r2SCAN meta-GGA run on HfN in #225, (100) cleavage (remark: this method missed its lab check; leaves out plastic flow and lattice trapping) finished: Griffith mode-I fracture toughness (lowest over the crack front's directions) = 1.28 MPa m^0.5, Griffith mode-I fracture toughness (highest over the crack front's directions) = 1.30 MPa m^0.5
r2SCAN meta-GGA run on Ir in #225, (211) cleavage (remark: this method missed its lab check; leaves out plastic flow and lattice trapping) finished: Griffith mode-I fracture toughness (lowest over the crack front's directions) = 1.94 MPa m^0.5, Griffith mode-I fracture toughness (highest over the crack front's directions) = 1.97 MPa m^0.5
r2SCAN meta-GGA run on Au in #225, (100) cleavage (remark: this method missed its lab check; leaves out plastic flow and lattice trapping) finished: Griffith mode-I fracture toughness (lowest over the crack front's directions) = 0.342 MPa m^0.5, Griffith mode-I fracture toughness (highest over the crack front's directions) = 0.363 MPa m^0.5
r2SCAN meta-GGA run on Si in #227, (111) cleavage (remark: this method missed its lab check; leaves out plastic flow and lattice trapping) finished: Griffith mode-I fracture toughness = 0.73 MPa m^0.5